| compound | symmetry | case | functional | remark | result | expt. |
|---|---|---|---|---|---|---|
| In2GeSiO7 | Cm, no. 8 | +1.5% uniaxial strain along [100] | PBE0@PBE | - | calculated band gap E_g 4.96 eV | - |
| SrHfP2 | R-3m, no. 166 | - | GGA-PBEsol | - | ΔH_f -1.24 eV/atom | - |
| SrLaGaO4 | I4mm, no. 107 | -1.5% biaxial strain in the (110) plane | GGA-PBEsol | - | lattice strain perpendicular to the (110) planes 1.308 % | - |
| SrPSe3 | P21/c, no. 14 | -1.5% biaxial strain in the (001) plane | GGA-PBE | - | E_strain 1.741 meV/atom; direction-averaged in-plane stress σ_ip (positive for tension) -0.549 GPa | - |
| ordered Mg0.5Cd0.5Cl2 | - | atomically thin sheet | GGA-PBEsol | - | valence band maximum below the vacuum level 7.92 eV | - |
| Ti2N2O | Cmc21, no. 36 | -2% biaxial strain in the (100) plane | r²SCAN | doubtful | hole eff. mass (directional harmonic avg.) 2.188 m0 | - |
| KScHf2O6 | Amm2, no. 38 | at 10 GPa | GGA-PBEsol | doubtful | electron effective mass m* 2.60 m0 | - |
| TiWCr2C2 | P4mm | +1.5% uniaxial strain along [110] | LAK | - | mean density of states in a window of roughly ±0.2 eV centred on E_F 0.552 states/eV per atom | - |
| ordered Cs0.5Rb0.5I | P4/mmm, no. 123 | - | GGA-PBEsol | - | ρ 4.469 g cm⁻³; ⟨d_NN⟩ 3.848 Å; lattice parameter a 6.285 Å; lattice constant c 4.442 Å; mean bond length between the I site and its 8 nearest neighbours 3.848 Å | - |
| CoMo2 | Fmmm, no. 69 | - | MACE-MPA-0 (machine-learned potential) | without LO-TO splitting | highest-frequency Γ mode without LO–TO splitting 201 cm⁻¹ | - |
| HfO2 | P42/nmc | +1.5% uniaxial strain along [001] | LDA | - | E_strain 2.509 meV/atom; uniaxial stress (+ tensile, − compressive) 4.986 GPa | - |
| Li3SrGaTe4 | P-43m, no. 215 | - | GW (G₀W₀@PBE) | - | calculated minimum direct band gap 2.045 eV | - |
| ordered Hf0.5Zr0.5GeO4 | P2, no. 3 | - | r2SCAN0 | - | calculated minimum direct band gap 6.294 eV | - |
| Bi2O3 | P-421c, no. 114 | - | GGA-PBE | - | calculated band gap E_g 1.65 eV | band gap = 2.58 eV (β, indirect) |
| MnFeNi6 | P4/mmm, no. 123 | -3% biaxial strain in the (001) plane | MEAM (force field) | - | mean atomic volume 10.9 Å^3/atom | - |
| Zn6WTeN8 | Pm | +2.4% uniaxial strain along [001], other dimensions held | HSE06@PBE | - | calculated minimum direct band gap 2.568 eV | - |